Simulation summary

* acidic Sn–O hydrolysis (cluster: Sn(OH)<sub>3</sub>-OSn(OH)<sub>3</sub>, model for: SnO<sub>2</sub>, etchant: aq. H<sub>3</sub>O⁺), reactants plus 4 explicit H2O, etchant conc. 1 M, hydrolysis route: r2SCAN-D4/SMD//B3LYP-D4 (remark: this method missed its lab check; includes the metal's uptake of water; the metal may hold too few waters; forms with a further bridge, which can be much lower, were left out) ΔG(separated reactants → reactant complex) at 25 °C -91.6 kJ/mol, ΔG‡ (Sn–O cleavage, 25 °C, vs. separated reactants) -46.8 kJ/mol, ΔG of the product complex vs. separated reactants (25 °C) -79.1 kJ/mol
* monoclinic (P21/c) Hf0.5Zr0.5O2 with S on 6.25% of the anion sites, zero stress, one Hf<sub>16</sub>Zr<sub>16</sub>O<sub>60</sub>S<sub>4</sub> special quasirandom structure (SQS): r2SCAN+rVV10 (remark: not checked against measurements) average high-frequency dielectric constant ε<sub>∞</sub> 5.22
* aqueous species Ru(C<sub>3</sub>H<sub>6</sub>NO<sub>2</sub>)(H<sub>2</sub>O)<sub>4</sub>²⁺, octahedral, doublet, ligand bound by 1 amine N and 1 carboxyl O; ligand, in any protonation state: L-alaninate: ωB97M-V/SMD//B3LYP-D4 with no outer waters HOMO energy -9.956 eV, E(LUMO) (may correspond to a diffuse state) -1.316 eV, ΔG<sub>solv</sub> (implicit solvent) -1021.0 kJ/mol, molecular dipole moment referenced to the center of mass 20.92 D
* the gas-phase reaction Ba(dmap)2 + H2O → Ba(OH)(dmap) + Hdmap, dmap: 1-dimethylamino-2-propoxo: transition-state theory on CCSD(T)//PBE0-D3(BJ) (remark: not checked against measurements; the saddle lies below the separated products; the reactants first form a complex; the barrier from the reactants' complex may be much higher) log10 of the pseudo-first-order rate coefficient (s⁻¹) at 200 °C under 100 Pa of the co-reactant 5.2, log10 of the pseudo-first-order rate coefficient (s⁻¹) at 300 °C under 100 Pa of the co-reactant 6.0, log10 of the pseudo-first-order rate coefficient (s⁻¹) at 400 °C under 100 Pa of the co-reactant 6.7
* an O vacancy near the interface of GeO2 on Ge(001), 0.6 Å into the amorphous GeO2 from interface 1, total charge +1, reaction: among the atoms of Ge-H-Ge, a step that breaks Ge-H and forms Ge-Ge and O-H: HISS + transition-state theory with a kT/h prefactor (remark: one path at one site in one model; a more direct path may be much lower; an end point may not be fully relaxed; may include a change elsewhere in the stack; more than one step, with one saddle converged; not checked against measurements) log10 of the ZPE-corrected forward rate constant in s⁻¹ at 125 °C -5.7, log10 of the ZPE-corrected forward rate constant in s⁻¹ at 400 °C 2.1
* Si<sub>4</sub>O<sub>5</sub>N<sub>2</sub> (amorphous), one NO molecule, guest in the most stable position of one cell, its centre 2.94 Å from the nearest atom of the empty glass, nearest guest–host pair N–O at 2.77 Å: PBE0-D3(BJ) on r2SCAN+rVV10 geometries (remark: not checked against measurements; a learned potential made the glass; the search can miss sites where the gas takes an electron or reacts) solution energy E<sub>sol</sub> (gas-phase reference, negative = bound) -0.28 eV
* isolated neutral H–Lu diatomic system, energies in the center-of-mass system, collision at zero impact parameter, lowest state found: scalar-relativistic LDA (remark: not checked against measurements) r<sub>min</sub> at 1000 eV 0.2206 Å, r<sub>min</sub> at 3000 eV 0.1266 Å
* the reaction SiIN(C(CH3)(NCH3))(CH3)* → Me-amd* + SiI* on Ni/Si-terminated NiSi(111), Me-amd: N,N'-dimethylacetamidinate: harmonic transition-state theory on r2SCAN+rVV10//rev-vdW-DF2 (remark: the same calculation in rev-vdW-DF2 missed its lab check on barriers; the surface itself rearranges; a lower path, on which other bonds change too, may exist) 200 °C forward rate constant, log10(k/s⁻¹) 7.4, 300 °C forward rate constant, log10(k/s⁻¹) 8.2, 400 °C forward rate constant, log10(k/s⁻¹) 8.8, log10(k<sub>rev</sub>/s⁻¹) at 300 °C, per site at unit coverages -0.3
* gas-phase DI channel e⁻ + Si(GeH<sub>3</sub>)F<sub>3</sub> → 2e⁻ + Si(GeH<sub>3</sub>)F<sub>2</sub>⁺ + F: r2SCAN-D4//ωB97X-D3(BJ) (remark: not checked against measurements) 0 K thermochemical threshold energy 14.25 eV
* Si(OEt)4 adsorbed on Si0.5Ge0.5(100)-(2×1), with one Cl on each dimer atom, molecular adsorption, coverage 0.82 nm⁻²: ωB97M-V//r2SCAN+rVV10 (remark: not checked against measurements; one random arrangement of the alloy) E<sub>ads</sub> (negative for stable adsorption) -0.66 eV
* gas-phase conversion of CoCl<sub>2</sub> to CoClI via protonolysis by HI with release of HCl: ωB97X-D3(BJ) length of the reacting Co–Cl bond in the first reactant 2.09 Å, MBO(Co–Cl) for the reacting bond in the first reactant 1.13, Hirshfeld charge q_Co in reactant 1 0.44 e, separation between the H and I atoms of the second reactant's reacting bond 1.61 Å, H–I Mayer bond order in the second reactant (reacting bond) 0.99
* 6.25% Ge-substituted monoclinic ZrO<sub>2</sub>, P21/c, with dopant layers occupying successive neighbouring cation planes perpendicular to c of the polar phase, unstrained Zr<sub>30</sub>Ge<sub>2</sub>O<sub>64</sub> supercell: hybrid DFT (HSE06) (remark: not checked against measurements) average high-frequency dielectric constant ε<sub>∞</sub> 4.48